cubic In₂O₃, Zn-on-In substitution next to a N-on-O substitution, charge +1, spin 1/2, on the In site with 6 O at a mean 2.19 Å, about C1 symmetry, nucleus: In with 5 O at 2.12 to 2.24 Å and 1 N at 2.29 Å, 2.29 Å from the atom with the most spin by r2SCAN on HSE06 geometries (remark: the sign means little, as η is near 1) => e²Qq/h of ¹¹⁵In -105 MHz
ZnGaInO₄ (space group P2/m), In vacancy next to a N-on-O substitution, Ga and Zn ordered in rows, charge +1, spin 1/2, on the In site with 6 O at a mean 2.19 Å and the O site with 1 Ga and 3 In at a mean 2.15 Å, about C1 symmetry, nucleus: In with 6 O at 2.11 to 2.46 Å, 2.85 Å from the atom with the most spin by DFT-HSE06 => e²Qq/h of ¹¹⁵In -269 MHz, EFG asymmetry (Vxx − Vyy)/Vzz 0.88, spin-up minus spin-down electron count in the atom's Voronoi cell 0.005 electrons, s-orbital spin population in the atom's PAW sphere 0.002 electrons, spin-up minus spin-down p occupation in the atom's PAW sphere 0.001 electrons, d-orbital spin population in the atom's PAW sphere 0.002 electrons